Simulation summary

crystal, case, method, remark, result
amorphous In-Zn-O with In:Zn = 2:1, "O atom (bonded to 2 In and 2 Zn; 2.93 Å from the defect) at interstitial H (charge +1; as a hydroxyl; nearest metals Zn at 2.3 Å, Zn at 2.4 Å, In at 2.7 Å, Zn at 2.9 Å and In at 2.9 Å)", LAK on r²SCAN geometries, such values missed their lab check; a learned potential made the glass, quadrupole coupling C_Q of ¹⁷O 2.76 MHz
β-Si3N4(0001) surface with 6.0 NH2 and 6.0 NH groups per nm², "etch step (*N)2(*NH)Si(NH2) + HF(g) + H2O(g) → (*N)(*NH)SiF(NH2) + *NH + H2O(g) (HF breaking the Si-N back bond (to *N), with H2O as the proton's relay), 1.50 nm^2 surface supercell", transition-state theory on ωB97M-V//r²SCAN+rVV10 with a CCSD(T) cluster correction, r2SCAN+rVV10 missed its lab check on barriers, "log10 of the rate constant of crossing the barrier in s⁻¹ (from the adsorbed state, 25 °C) -28.9; log10 of the rate constant of crossing the barrier in s⁻¹ (from the adsorbed state, 250 °C) -11.0; log10 of the rate constant of crossing the barrier in s⁻¹ (from the adsorbed state, 600 °C) -1.5"